First-principles data

Q: What does MACE-MPA-0 (machine-learned potential) give for Mn2O6Zr [P-31m] (at 7.5 GPa) (remark: not the ground state)?
A: The cell volume per atom is 10.5 A^3/atom.

Q: What does DFT-PBEsol give for BiTeO [I4/mmm]?
A: The cell volume per atom is 23.2 A^3/atom.

Task: estimate the r2SCAN-L result for ordered Sc0.5Al0.5N [R-3m] (+1% biaxial strain in the (0001) plane).
Answer: strain energy E_s 3.039 meV atom⁻¹ and average in-plane stress (tensile positive) 5.570 GPa

Task: estimate the DFT (LDA) result for CsRbCd2P2 [P4mm].
Answer: formation energy per atom -0.39 eV per atom